compound  space group  lab value  functional  remark  E_f [eV per atom]
Ca2LaAuSe4  Cmmm  -  HSE06  -  -1.69
V2CoNi3  P4/mmm  -  HSE06  doubtful: the cell isn't fully relaxed  -0.11
Mn3PtN  P-4m2  -  mBEEF  doubtful: it includes the strain energy of another functional's geometry  -0.57
SmHfSi  I4/mmm  -  SevenNet-l3i5 (machine-learned potential)  -  -0.58
Ni3AgSn2Bi  Cm  -  r²SCAN  -  0.02
ScZn3AlO6  R3m  -  AM05  doubtful: it includes the strain energy of another functional's geometry  -2.30
Zr8FeCoZn2  I4/mmm  -  PBEsol  -  -0.18
ZnGeAs2  P-4m2  ZnGeAs2 (I-42d): formation enthalpy -73.2 kJ/mol  vdW-DF  -  -0.13